Computed values

4H-Ag (P63/mmc), Ni substituting for Ag (site 1 of 2), 1 in 36; r2SCAN+rVV10+SOC; electronic density of states near the Fermi level (within about 0.4 eV) 0.295 states/eV per atom
Co2AgSn4 (R-3m); r2SCAN+rVV10 (remark: doubtful: it includes the strain energy of another functional's geometry); ΔE_f 0.05 eV per atom
C4 Ta3 Ti3 V2 (P3m1, no. 156); DFT-r2SCAN; a 3.081 Å; cell length c 18.85 Å
As3 B2 In1 (Imm2, no. 44); PET-OMat-S (machine-learned potential); isotropic shear modulus μ (Hill approximation) 55.45 GPa; modulus of elasticity (Hill average) 137.6 GPa; isotropic Poisson ratio (VRH) 0.240; speed of sound (longitudinal, polycrystalline) 5.413 km s⁻¹; polycrystalline shear wave velocity 3.164 km s⁻¹; Debye temperature from elastic constants 398.3 K
AgGaS₂ (silver gallium disulfide) (Pna2₁, no. 33), (010) slab, thickness t = 4.0 Å; PET-OMAD-S (machine-learned potential); surface energy 0.35 J m⁻²
Na5BrI4 (I4/mmm); DFT-PBEsol; hole conductivity effective mass (directional harmonic mean) 0.910 m_0; isotropic shear modulus μ (Hill approximation) 9.57 GPa; modulus of elasticity (Hill average) 24.30 GPa; C11 29.66 GPa; C12 15.06 GPa
Mn1 P1 Pd1 (P31m, no. 157), neutral phosphorus antisite on the manganese site, 27-site supercell; DFT-r2SCAN; electronic density of states near the Fermi level (within about 0.4 eV) 0.522 states/eV per atom; spin polarisation near the Fermi level -14.41 %; net magnetic moment of the simulation cell (spin only) 21.77 μ_B; largest single-site spin moment (m_max) 3.229 μ_B
beta-CoGa; DFT-PBEsol; electronic density of states near the Fermi level (within about 0.4 eV) 0.629 states/eV per atom
Al2 Cu1 Pd1 (P4/mmm, no. 123), platinum replacing copper, 1 in every 8 substituted; DFT-r2SCAN; a 4.247 Å; cell length c 3.036 Å; avg. dopant–NN distance (8 neighbors) 2.626 Å; ΔV_atom/V_atom 0.669 %
Sc1 V2 (I4/mmm, no. 139), (101) slab, thickness t = 9.0 Å; DFT-PBEsol; workfunction 3.61 eV
HfNiGe2 (Pmn21), (100) surface, 3.9 Å film; DFT (LDA) (remark: doubtful: it includes the strain energy of another functional's geometry); surface energy 1.55 J m⁻²
Co2 Si2 W1 (I4/mmm, no. 139), titanium replacing tungsten, 1 in every 5 substituted; BEEF-vdW (remark: doubtful: the average over energy may be far from the value at the Fermi level itself, and can even change the other way); electronic density of states near the Fermi level (within about 0.4 eV) 0.643 states/eV per atom